{"compound": "Si40C44H60 model of a-SiC:H at 42 at% H", "system": "reaction Si-C + H2 → Si-H + H-C of one molecule with one Si-C bond, at one 1.97 Å bond picked for a low transition state, with the attacked Si bonded to 3 C and 1 Si, and the leaving C to 2 H and 2 Si at angles of 103°, 110° and 130° to the bond, before the molecule comes", "method": "r2SCAN+rVV10", "remark": "the glass is a bond-switching model", "partial charge of the attacked silicon from Bader analysis [e]": 2.20, "q_Bader(leaving C) [e]": -1.34}
{"compound": "hydrolysis of the Si–Si bond in the SiGe cluster model SiH2(OH)-Si(GeH3)3 in aqueous solution", "system": "3 further explicit waters, in pure water, direct path with no adduct", "method": "PBE0-D3(BJ)/SMD//B3LYP-D4", "remark": "this method missed its lab check; in ωB97M-V/SMD it lies below a neighboring minimum, so is no barrier from that side", "Gibbs free energy of the second transition state (H transfer) relative to the separated reactants at 25 °C [kJ/mol]": 53.6}
{"compound": "the gas-phase reaction Ru(C2H5)Cp(CO) + HOSiH2OSiH2OH → RuH(OSiH2OSiH2OH)(C2H5)Cp(CO)", "system": "second reactant: a molecular model of a pair of neighbouring silanols; surface modeled: silica", "method": "ωB97X-D3(BJ)", "remark": "a species has a lower, rearranged form", "H···O separation in the product after cleavage of this bond [Å]": 2.29, "MBO of the broken H–O bond in the product": 0.00, "Ru-H distance in the product (new bond) [Å]": 1.58, "Ru–H Mayer bond order in the product (new bond)": 0.78, "Ru-O distance in the product (new bond) [Å]": 2.07, "Ru–O Mayer bond order in the product (new bond)": 0.51}
{"compound": "β-Si3N4", "system": "Si(i), charge -1, spin 1/2, about Cs symmetry, nucleus: Si with 1 N at 2.08 Å and 1 Si at 2.28 Å, part of the defect and with the most spin", "method": "PBEsol on HSE06 geometries", "remark": "the isotropic part lacks core polarization", "Fermi-contact hyperfine coupling a for silicon-29 [MHz]": -7.25, "anisotropic ²⁹Si hyperfine constant b (A∥ = a + 2b) [MHz]": -75.8}
{"compound": "surface reaction CHCHCCHC_ads → CCHCCHC_ads + H_ads on single-crystal Rh(111)", "method": "optB88-vdW//rev-vdW-DF2", "remark": "the same calculation in rev-vdW-DF2 missed its lab check", "forward barrier Ea,fwd, referenced to the adsorbed reactant [eV]": 0.86}
{"compound": "V_O near the a-SiO2/a-InGaZnO4 interface, model 2", "system": "0.5 Å into the amorphous InGaZnO4 from interface 1, at a site bonded to 1 In + 1 Si + 1 Zn", "method": "HSE06 hybrid DFT", "remark": "one site in one model", "total spin magnetic moment (q = +2) [Bohr magnetons]": 0.00, "d_min(Zn-In) across the vacancy, q = +2 [Å]": 3.47}
{"compound": "α-cristobalite SiO2(101) surface with 4.9 single silanol groups per nm²", "system": "band of the antisymmetric C-H stretch of CH3 bonded to N (the 3rd highest in wavenumber of 3 such; 2 modes per cell) at the reacting site after the step O-H* + Mo(NtBu)2(NMe2)2 → O-Mo(NtBu)2(NMe2)* + HNMe2, 1.6 nm² cell", "method": "rev-vdW-DF2", "remark": "not checked against measurements; the product may have lower forms", "infrared band strength per cell for out-of-plane polarisation [km/mol]": 71}
{"compound": "a single Ru adatom on Mo(110) with Ga in a quarter of its top layer", "method": "transition-state theory on RPBE with r2SCAN+rVV10's prefactor", "remark": "not checked against measurements; the added element's arrangement is assumed; the prefactor is assumed, and may be tenfold off", "per-path rate constant for adatom exchange with a surface atom at 25 °C [s⁻¹]": 0.0064, "per-path rate constant for adatom exchange with a surface atom at 100 °C [s⁻¹]": 5.0, "per-path rate constant for adatom exchange with a surface atom at 250 °C [s⁻¹]": 9800, "per-path rate constant for adatom exchange with a surface atom at 400 °C [s⁻¹]": 650000}
{"compound": "amorphous RuO2 film on Ru(0001) bearing 3.8 OH/nm² (model of the native oxide on Ru)", "system": "MoOCl4 adsorbed, 1.57 nm² cell, gas at 10 Pa", "method": "transition-state theory on r2SCAN+rVV10", "remark": "not checked against measurements; includes a rearrangement of the surface; its electronic state is in doubt; one patch of a glass that a learned potential made; with estimated vibrations", "log10 θ_mol,eq (fractional, non-reactive) at 250 °C": 0.0}
{"compound": "glassy InGaZnO4", "system": "Ga atom (bonded to 5 O; 3.52 Å from the defect) at an O vacancy holding one H (charge +1; as H on metal; the missing O was bonded to 3 In and 1 Ga; nearest metals In at 2.2 Å, Ga at 2.3 Å, In at 2.3 Å, In at 2.7 Å and Ga at 3.6 Å)", "method": "r2SCAN meta-GGA", "remark": "such values missed their lab check; a learned potential made the glass", "⁷¹Ga NMR quadrupolar coupling parameter C_Q [MHz]": -15.5, "electric field gradient asymmetry parameter": 0.20}
{"compound": "Si0.5Ge0.5(100)-(2×1), with one H on each dimer atom", "system": "etch step (*Ge)(*GeH)(*Si)SiH + H2O(g) → (*Ge)(*GeH)(*Si)Si(OH) + H2(g) (H2O replacing H), at a site where one Si atom starts bonded to H at 1.49, Si at 2.36, Ge at 2.40, Ge at 2.45 Å, 1.22 nm² cell", "method": "rev-vdW-DF2//r2SCAN+rVV10", "remark": "not checked against measurements; one random arrangement of the alloy", "E_ads before reaction (negative = bound) [eV]": -0.21, "energy of the separated products relative to the separated reactants [eV]": -0.60, "reaction energy from the separated reactants to the adsorbed products, before desorption [eV]": -0.67, "energy to desorb the gaseous product [eV]": 0.07}
{"compound": "the Σ59 (7-13)[11-2] symmetric tilt grain boundary in rock-salt MgO", "method": "r2SCAN meta-GGA", "remark": "not checked against measurements", "excess energy of the grain boundary per unit area [J m⁻²]": 2.282, "excess volume per unit area [Å]": 1.21}
{"compound": "a Si dangling bond (backed by three O) near the interface of SiO2 on Si(001) (model 3)", "system": "3.6 Å into the amorphous SiO2 from interface 2, Fermi level at the VBM of Si, against H2 molecules", "method": "r2SCAN meta-GGA", "remark": "one site in one model; not checked against measurements", "E_form(q = +1) with respect to the H-passivated site [eV]": 2.15, "E_form(q = 0) with respect to the H-passivated site [eV]": 1.88}
{"compound": "parallel bilayer of GaS on H-MoTe2 in AbA CaaC stacking", "system": "sites lettered from the bottom, anions in capitals, strained to a common lattice", "method": "rev-vdW-DF2", "remark": "not checked against measurements", "VBM relative to the vacuum level above [eV]": -5.096, "CBM energy referenced to the top-surface vacuum level [eV]": -4.051}
{"compound": "the aqueous cleavage of the Si-O bond of SiH(OH)2-OSiH3 (a cluster model of hydrogen silsesquioxane) by water", "system": "3 further explicit waters, in pure water, associative path", "method": "B3LYP-D4/C-PCM", "remark": "this method missed its lab check", "ΔG(lower → upper point) at T = 25 °C using the barrier-determining pair from ωB97M-V [kJ/mol]": 85.1}
{"compound": "an N vacancy near the interface of SiO2 on the polar faces of GaN", "system": "1.3 Å into the GaN from interface 1, the Ga face, (0001), of GaN against SiO2, total charge +2, reaction: H in the N vacancy → the vacancy + H on a nearby anion", "method": "HSE06 hybrid DFT", "remark": "one path at one site in one model; not checked against measurements", "ΔE‡ (forward) [eV]": 1.33, "Ea,rev [eV]": 1.84, "energy of reaction (final minus initial state) [eV]": -0.51}